Computed values

Within r²SCAN+U+rVV10, monoclinic GaNbO2F4 (Pc) (spin polarisation off) is found to have a ρ of 4.43 g/cm3.